With PBEsol on HSE06 geometries, we obtain for a titanium dopant on a hafnium site neighboring a lanthanum dopant on a hafnium site in ordered Hf$_{0.5}$Zr$_{0.5}$O$_{2}$ (Pc) (polar orthorhombic phase, Hf and Zr in alternate (001) planes, charge 0, spin 1/2, about C1 symmetry, nucleus: Zr with 7 O at 2.03 to 2.29 Å, 2.26 Å from the atom with the most spin) (remark: not checked against measurements; a lower, rearranged state exists) a quadrupole coupling eQVzz/h of ⁹¹Zr of -30.1 MHz. Calculations on C on O's site next to Ca on Zr's site in monoclinic ZrO2 (P21/c) (charge -1, spin 1/2, on the O site with 3 Zr at a mean 2.09 Å, about C1 symmetry, nucleus: Zr with 7 O at 2.05 to 2.27 Å, 3.13 Å from the atom with the most spin) with DD-PBE0 on HSE06 geometries yield a quadrupole coupling eQVzz/h of ⁹¹Zr of -23.7 MHz and a net spin on the atom (in its Voronoi cell) of 0.013 electrons.